Crystal & Space group & System & Functional & Bader charge of the Pt atom in charge state -2 [e] \\
\hline
ordered Ga₀.₅Al₀.₅Sb & #115 & Pt_Al, alloy with ordered site occupancies & r2SCAN+rVV10 & -0.87 \\